Simulation summary

Zn6SSe5 (Pmm2), neutral vacancy on the selenium sublattice (site 3 of 3), 24-atom cell, from the pure elements by PBEsol -> formation enthalpy 3.57 eV
MnFe2PtNi12 (I4/mmm), neutral platinum antisite on the iron site, 32-atom cell, from the pure elements by PBEsol -> formation enthalpy 0.25 eV
CaAg4P2 (P42/mnm), neutral Ag-on-Ca antisite, 28-atom cell, from the pure elements by PBEsol -> formation enthalpy 3.83 eV
Sc3SeS2 (Immm), neutral vacancy on the scandium sublattice (site 2 of 2), 30-atom cell, from the pure elements by r²SCAN+SOC (remark: doubtful: it includes the strain energy of another functional's geometry) -> formation enthalpy 0.67 eV
Rh3PtAl4 (P4/mmm), neutral Rh-on-Al antisite (next to 8 Rh), 32-atom cell, from the pure elements by PBEsol -> formation enthalpy 2.90 eV
Ba3Zn4Si4 (Immm), neutral Zn vacancy (3-fold site), 33-atom cell, from the pure elements by optPBE-vdW (remark: doubtful: it includes the strain energy of another functional's geometry) -> formation enthalpy 1.25 eV
Ga5AlP5Sb (Pmm2), neutral gallium antisite on the phosphorus site (site 2 of 5), 24-atom cell, from the pure elements by HSE06 (remark: doubtful: it includes the strain energy of another functional's geometry) -> formation enthalpy 2.95 eV
La5SnGe2 (Fmmm), neutral vacancy on the lanthanum sublattice (8-fold site), 32-atom cell, from the pure elements by LDA (remark: doubtful: it includes the strain energy of another functional's geometry) -> formation enthalpy 2.01 eV